First-principles data

Within PBE, GdFeO3-type monostrontium ruthenate(001) surface (t$_{film}$ = 8.4 Å) is found to have an average nearest-neighbor distance of 2.060 Å, a vertical distance between the film's topmost and bottommost nuclei of 7.666 Å and a minimum atomic pair distance r$_{min}$ of 1.838 Å.

Within rev-vdW-DF2, a nanosheet of orthorhombic germanium(II) sulfide (Pnma) (number of layers: 4) is found to have an average nearest-neighbor distance of 2.448 Å, a separation of the outermost nuclei along the surface normal of 18.41 Å and an average interlayer spacing of 5.264 Å.

Within PBE, the (100) face of magnesium manganese germanide MgMnGe (P4/nmm) (t$_{film}$ = 7.8 Å) is found to have an average nearest-neighbor distance of 2.557 Å, a vertical distance between the film's topmost and bottommost nuclei of 6.093 Å and a minimum atomic pair distance r$_{min}$ of 2.428 Å.

Within PBEsol, the (0001) face of rhodium silicide Rh$_{3}$Si$_{2}$ (P$\bar{3}$m1) (t$_{film}$ = 20.2 Å) is found to have an average nearest-neighbor distance of 2.399 Å, a vertical distance between the film's topmost and bottommost nuclei of 18.25 Å and a minimum atomic pair distance r$_{min}$ of 2.349 Å.

Within PBEsol, the (110) surface of TiCo (Pm-3m) (10.4 Å film) is found to have an average nearest-neighbor distance of 2.467 Å, a vertical distance between the film's topmost and bottommost nuclei of 8.392 Å and a minimum atomic pair distance r$_{min}$ of 2.342 Å.

Within PBEsol, ω-titanium(11$\bar{2}$0) surface (t$_{film}$ = 6.8 Å) is found to have an average nearest-neighbor distance of 2.624 Å, a vertical distance between the film's topmost and bottommost nuclei of 4.372 Å and a minimum atomic pair distance r$_{min}$ of 2.536 Å.

The (10$\bar{1}$0) face of titanium chromium antimonide TiCrSb$_{2}$ (P$\bar{3}$m1) (t$_{film}$ = 7.0 Å) was studied in PBEsol, where its average nearest-neighbor distance equals 2.697 Å, its vertical distance between the film's topmost and bottommost nuclei equals 5.831 Å and its minimum atomic pair distance r$_{min}$ equals 2.681 Å.

Within PBEsol, fluorite-type cobalt disilicide(311) surface (Fm$\bar{3}$m) (t$_{film}$ = 9.6 Å) is found to have an average nearest-neighbor distance of 2.271 Å, a vertical distance between the film's topmost and bottommost nuclei of 8.565 Å and a minimum atomic pair distance r$_{min}$ of 2.246 Å.

The (010) surface of CeLaAl2Si2 (Imm2) (4.3 Å film) was studied in PBE, where its average nearest-neighbor distance equals 2.651 Å, its vertical distance between the film's topmost and bottommost nuclei equals 2.551 Å and its minimum atomic pair distance r$_{min}$ equals 2.452 Å.

Within PBE, a (100) film of LiNiP (about 8 Å thick (on the ordered crystal's own axes), with Ga for the outermost Li) is found to have an average nearest-neighbor distance of 2.361 Å, a separation of the outermost nuclei along the surface normal of 5.894 Å and a distance from a substituent to the closest unsubstituted atom of the slab of 2.665 Å.

Within PBE, the (0001) face of CoCu$_{2}$ intermetallic (P$\bar{3}$m1) (t$_{film}$ = 19.0 Å) is found to have an average nearest-neighbor distance of 2.520 Å, a vertical distance between the film's topmost and bottommost nuclei of 16.84 Å and a minimum atomic pair distance r$_{min}$ of 2.520 Å.

Cs$_{2}$TiBrICl$_{4}$(100) surface (I4mm) (t$_{film}$ = 3.7 Å) was studied in LDA, where its average nearest-neighbor distance equals 2.616 Å, its vertical distance between the film's topmost and bottommost nuclei equals 3.251 Å and its minimum atomic pair distance r$_{min}$ equals 2.316 Å.

The (111) surface of IrSn2 (Fm-3m) (14.7 Å film) was studied in PBEsol, where its average nearest-neighbor distance equals 2.728 Å, its vertical distance between the film's topmost and bottommost nuclei equals 12.76 Å and its minimum atomic pair distance r$_{min}$ equals 2.697 Å.

Within PBE, the (001) face of Zr$_{2}$Ag intermetallic (I4/mmm) (t$_{film}$ = 6.1 Å) is found to have an average nearest-neighbor distance of 2.981 Å, a vertical distance between the film's topmost and bottommost nuclei of 3.776 Å and a minimum atomic pair distance r$_{min}$ of 2.981 Å.

Within PBEsol, the (010) face of BaSrBi intermetallic (Imm2) (t$_{film}$ = 10.4 Å) is found to have an average nearest-neighbor distance of 3.429 Å, a vertical distance between the film's topmost and bottommost nuclei of 9.327 Å and a minimum atomic pair distance r$_{min}$ of 3.250 Å.

Within PBEsol, germanium antimonide(001) surface (Fm$\bar{3}$m) (t$_{film}$ = 5.7 Å) is found to have an average nearest-neighbor distance of 2.710 Å, a vertical distance between the film's topmost and bottommost nuclei of 3.383 Å and a minimum atomic pair distance r$_{min}$ of 2.710 Å.

Within PBE, the (100) face of yttrium iridium cobalt silicide YIrCoSi$_{2}$ (I$\bar{4}$m2) (t$_{film}$ = 6.0 Å) is found to have an average nearest-neighbor distance of 2.446 Å, a vertical distance between the film's topmost and bottommost nuclei of 4.175 Å and a minimum atomic pair distance r$_{min}$ of 2.274 Å.

The (11-20) surface of ZnSiN2 (P3m1) (4.6 Å film) was studied in PBE, where its average nearest-neighbor distance equals 1.763 Å, its vertical distance between the film's topmost and bottommost nuclei equals 3.471 Å and its minimum atomic pair distance r$_{min}$ equals 1.643 Å.

A nanosheet of TiTaS$_{2}$Te$_{2}$ (C2/m) (1 ML) was studied in PBE+D3(BJ), where its average nearest-neighbor distance equals 2.551 Å, its separation of the outermost nuclei along the surface normal equals 3.821 Å, its lattice constant a equals 3.457 Å and its length of lattice vector b equals 6.060 Å.

The (11$\bar{2}$0) face of cadmium magnesium sulfide Cd$_{2}$MgS$_{3}$ (P3m1) (t$_{film}$ = 6.1 Å) was studied in PBEsol, where its average nearest-neighbor distance equals 2.434 Å, its vertical distance between the film's topmost and bottommost nuclei equals 4.431 Å and its minimum atomic pair distance r$_{min}$ equals 2.374 Å.

A film with its surfaces parallel to the (0001) planes of magnesium titanium trioxide (≈9 Å thick, Mg → Ge substitution at the outermost Mg sites) was studied in PBEsol, where its average nearest-neighbor distance equals 1.901 Å, its separation of the outermost nuclei along the surface normal equals 8.659 Å and its distance from a substituent to the closest unsubstituted atom of the slab equals 1.958 Å.

hexagonal trisodium antimonide(0001) surface (t$_{film}$ = 9.5 Å) was studied in r2SCAN, where its average nearest-neighbor distance equals 3.074 Å, its vertical distance between the film's topmost and bottommost nuclei equals 7.605 Å and its minimum atomic pair distance r$_{min}$ equals 3.072 Å.

Within PBE, the (110) surface of Pd (Fm-3m) (9.7 Å film) is found to have an average nearest-neighbor distance of 2.728 Å, a vertical distance between the film's topmost and bottommost nuclei of 8.202 Å and a minimum atomic pair distance r$_{min}$ of 2.716 Å.

Within PBEsol, cubic dimagnesium stannide(110) surface (t$_{film}$ = 14.3 Å) is found to have an average nearest-neighbor distance of 2.890 Å, a vertical distance between the film's topmost and bottommost nuclei of 12.17 Å and a minimum atomic pair distance r$_{min}$ of 2.850 Å.